First-principles data

(111) Ag3F8Se surface (space group C222, orthorhombic), outermost layer F, subsurface F by r2SCAN → work function 7.24 eV
Y3RhSi2 (space group Pnma), (001) surface, ending in Y over Si by r2SCAN → work function 3.49 eV
(10-10) intermetallic CsK2 surface (space group P6_3/mmc, hexagonal), outermost layer a half-occupied layer of K, subsurface 2 K and Cs2K by r2SCAN → work function 2.21 eV
(001) CuGaGeTe4 surface (space group I-4, tetragonal), outermost layer 2 Te, subsurface CuGe by r2SCAN+rVV10 → work function 4.78 eV
(001) intermetallic SrZn5 surface (space group Pnma, orthorhombic), outermost layer Zn, subsurface Zn and SrZn2 by r2SCAN → work function 3.43 eV
hafnium thallium carbide Hf2TlC (space group P6_3/mmc, hexagonal), (10-11) slab, outermost layer Tl, subsurface Hf and C by r2SCAN → work function 3.83 eV
titanium oxide Ti6O (space group P-31c, trigonal), (0001) slab, outermost layer 3 Ti, subsurface 3 Ti by r2SCAN → work function 4.55 eV
(011) intermetallic IrIn3 surface (space group Pnma, orthorhombic), outermost layer In, subsurface Ir by r2SCAN → work function 3.87 eV
Hf2Zr2C3 (space group C2/m), (001) surface, ending in Zr over C by r2SCAN → work function 3.06 eV
(100) intermetallic La2MgPd2 surface (space group P4/mbm, tetragonal), outermost layer a half-occupied layer of Mg, subsurface Pd by r2SCAN → work function 3.22 eV
niobium chromium silicide Nb2Cr4Si5 (space group Ibam, orthorhombic), (110) slab, outermost layer Si, subsurface Si and 3 Cr by r2SCAN → work function 4.96 eV
(110) NaCl-type GaTe surface, outermost layer GaTe, subsurface GaTe by r2SCAN → work function 4.65 eV